Calculated properties

Task: estimate the HSE06-D3(BJ)//r2SCAN+rVV10 result for the reaction Ru(tmm)(CO)3 → Ru(tmm)(CO)2* + CO (Ru(tmm)(CO)3 = tricarbonyl(trimethylenemethane)ruthenium) on HfO₂ (amorphous, bare surface) (1.19 nm² periodic slab model) (remark: not checked against measurements; one patch of a glass that a learned potential made).
Answer: reaction energy from the separated reactants to the adsorbed products -0.63 eV, reaction energy from the separated reactants to the separated products -0.32 eV and by-product desorption energy 0.31 eV